r²SCAN+rVV10 run on As1 K7 S1 Te1 (#186) finished: G = 9 GPa, tensile modulus = 22 GPa
r²SCAN+U run on Ca3CuFe12Ti16O48 (Cm) finished: enthalpy of formation = -2.7 eV per atom